Simulation summary

crystal  symmetry  method  result
CdInGaTe4  I-4  r2SCAN+rVV10  formation enthalpy -0.46 eV/atom
BiAs2Te3I3  C2/m  G0W0 from r2SCAN (with r2SCAN's spin-orbit coupling added)  calculated min. direct gap (G0W0, incl. SOC) 1.28 eV; lowest direct bandgap relative to the fundamental bandgap (one-shot GW with spin-orbit interaction) 0.20 eV